1. O4SrW [No. 13]: DFT (LDA) calculated band gap 3.24 eV
2. BaMnWO6 [P312], -1% uniaxial strain along [11-20]: DFT (PBEsol) calculated band gap 1.55 eV